Computed values

PbCl2-type ThS2 (Pnma) was studied in r2SCAN meta-GGA, where its share of the lattice thermal conductivity that is tunnelling between modes in r2SCAN at 300 K equals 7 %, its ratio of the best direction's lattice thermal conductivity to the worst's at 300 K by the Boltzmann equation in r2SCAN equals 1.24, its lattice thermal conductivity in its worst direction at 300 K by the Boltzmann equation in r2SCAN equals 2.26 W/(m K), its mean width of the phonons, as a share of their frequency, in r2SCAN at 300 K equals 2.2 %, its lattice thermal conductivity in its best direction at 300 K by the Boltzmann equation in r2SCAN equals 2.81 W/(m K) and its free path beyond which half of the heat is carried at 300 K by the Boltzmann equation in r2SCAN equals 21.7 nm.